{"formula": "amorphous SiO2 with 4.1 Si-CH3 per nm²", "case": "reaction MoCl5 → MoCl4(CH3)* + Cl* (in which the surface's Si-C bond parts, with what it took from the surface in brackets), 1.45 nm² cell, gas at 10 Pa", "xc": "transition-state theory on rev-vdW-DF2//r2SCAN+rVV10", "remark": "this method missed its lab check on sticking probabilities; may include the release of crowding strain; one patch of a glass that a learned potential made; the slab may have a lower form", "Arrhenius activation energy at 250 °C, relative to the adsorbed state [eV]": 2.11, "log10 of the rate constant from the adsorbed state in s⁻¹ at 250 °C": -8.9, "log10 k_r (reverse reaction, k_r in s⁻¹) at 250 °C": -7.8, "log10 of the reactive sticking coefficient at 250 °C": -22.2}